Simulation summary

At the r2SCAN ΔSCF on r2SCAN+rVV10 geometries level, an O atom (bonded to C and Si, and to Cu of the surface; one of 2 alike) of intact adsorbed SiMe(OMe)3 on bare Cu(111) (coverage 1.14 per nm²) (remark: not checked against measurements) shows an initial-state part of the O 1s shift (relative to O bonded to C and Si in gaseous SiMe(OMe)3, after adding the adsorbate-free surface's work function) of 2.25 eV.
According to PBEsol on r2SCAN+rVV10 geometries, a slab model of the monoclinic ZrO₂ (1̄11) surface (P21/c, free-standing, 6 cation layers) (with 2 H2O taken up on each face, doped with 2 Y for Zr and 1 O vacancy per 44 Å² cell, dopants in the second cation layer) (remark: not checked against measurements; sensitive to the arrangement of H) has a doping-induced change in the vacuum level difference (dopant-side surface minus opposite surface) of -0.39 eV.